Computed values

AuCd-type PtNb / HSEsol / calculated band gap: 0.00 eV; vs measured: PtNb (phase not stated): band gap 0 eV (a metal, no gap)
rhombohedral ZnTe (R3m, No. 160) / LDA / hole mass (harmonic mean over directions): 0.218 m_e; vs measured: ZnTe (zincblende, F-43m): hole mass 0.65 m_e (300 K)
orthorhombic Pd₃Pt₃Lu₂ (Pmmm, No. 47) / r2SCAN / reflectance at 589 nm: 50.21 % / refractive index at 589 nm: 4.729 / extinction coefficient at 589 nm: 2.274 / extinction coefficient at 193 nm: 2.049
PtPdCuGa (P4mm) / r2SCAN+SOC / formation energy: -0.43 eV per atom
trigonal Sn₃TiS₈ (P3m1, No. 156), under uniaxial strain of +1% in the [11̄00] direction / SevenNet-l3i5+D3(BJ) (machine-learned potential) / volume: 21.8 Å³ per atom
Au2NbSe (R-3m) / PBEsol / density of states within about 0.2 eV of the Fermi level: 0.652 states/eV per atom / mean Fermi velocity: 3.924 10⁵ m/s / shear modulus (Hill average): 22.68 GPa / Young's modulus (Hill average): 64.14 GPa / elastic constant C11: 160.6 GPa / elastic constant C12: 87.80 GPa
monoclinic SrBaNa₂B₂O₆ (Cm, No. 8), +1% (100) biaxial strain / HSE06 / calculated smallest direct gap: 5.354 eV / energy relative to the unstrained cell: 1.071 meV/atom / mean in-plane stress, positive in tension: 1.335 GPa
monoclinic Ni₄Pd₄Fe (C2/m, No. 12), +2% (100) biaxial strain / PBEsol / volume: 12.8 Å³ per atom
C12H9NOS2 (P21/c) / r2SCAN+D3(BJ) (remark: doubtful: the cell isn't fully relaxed) / calculated smallest direct gap: 2.861 eV
PbMgS2 (P3m1) / PBEsol / calculated band gap: 1.06 eV
cubic PdCo (Pm3̄m, No. 221), at the lattice parameters of CoNi / mBEEF / magnetic moment: 1.15 μB per atom; vs measured: unstrained PdCo (phase not stated): saturation moment per atom 1.16 μB
orthorhombic Pb₂SnRh₆Ti₃ (Immm, No. 71) / HSE06 / volume: 15.7 Å³ per atom